Calculated properties

formula; space group; system; method; density of electronic states g(E) within roughly 0.4 eV on either side of the Fermi level [states/eV per atom]
Ca2Ni3AlSi4; P-4m2; neutral vacancy on the Si sublattice (site 3 of 3), calculated in a cell of 30 atoms; r2SCAN+rVV10; 0.452